DFT results

Al2NiRu2 (space group I4mm, no. 107), uniaxially strained by +2.4% along [001]
functional: PET-OMat-S (machine-learned potential)
energy relative to the unstrained cell: 2.751 meV/atom
uniaxial stress, positive in tension: 2.813 GPa